Computed values

| Compound | System | Theory | Remark | Result |
|---|---|---|---|---|
| Pca2_1 Hf0.5Zr0.5O2 (101) slab in vacuum (8 cation layers) | P along c, Hf and Zr ordered on alternate planes, F substituted for 1 O per 37 Å² on each face, 2 F per O removed | r2SCAN+rVV10 | not checked against measurements; it may have no barrier to the lower form; only metastable | mean bond length of F bound to 1 cation (at the polarization's negative face) 1.92 Å; mean Bader charge of F bound to 1 cation (at the polarization's negative face) -0.70 e; average bond length of 3-fold coordinated O at the negative polar surface 2.10 angstrom; mean net atomic charge from Bader analysis for oxygen bonded to 3 cations on the face at the negative end of the polarisation -1.30 e |
| a free-standing (110) film of 8 cation layers cut from polar orthorhombic (Pca21) ZrO2 | polar axis c, with 3 × (O replaced by 2 F) on each face per 37 Å² cell | r2SCAN+rVV10 | not checked against measurements; it may have no barrier to the lower form; only metastable | mean bond length of F bound to 1 cation (at the face with the higher vacuum level) 1.88 Å; mean Bader charge of F bound to 1 cation (at the face with the higher vacuum level) -0.64 e; average M–F_2c bond length at the higher-vacuum-level surface 2.17 angstrom; Bader charge averaged over F atoms bound to 2 cations on the face of higher vacuum level -0.76 e; average M–O_3c bond length at the higher-vacuum-level surface 2.08 angstrom; Bader charge averaged over O atoms bound to 3 cations on the face of higher vacuum level -1.30 e |
| Pca2_1 HfO2 (110) slab in vacuum (8 cation layers) | polar axis along c, 1 HF adsorbed on each surface per 36 Å² cell | r2SCAN+rVV10 | not checked against measurements | mean bond distance for surface fluorine with 1 nearest-neighbour cation 1.95 angstrom; mean Bader charge on surface fluorine atoms coordinated to 1 cation -0.73 e; average bond length of 3-fold coordinated surface O 2.09 angstrom; ⟨q_Bader⟩ of surface O_3c -1.30 e; mean surface M–(μ_2-OH) distance 2.18 angstrom; average Bader charge on surface OH groups coordinated to 2 metal atoms -0.68 e |